Computed values

At the r²SCAN level, scandium on the carbon site (Sc_C) in 4H-SiC (4H polytype, hexagonal (h) C site, charge +3, 2 unpaired electrons, Sc relaxed off the site, like an interstitial beside a vacancy) shows a Sc off-centering distance d_off of 1.52 Å.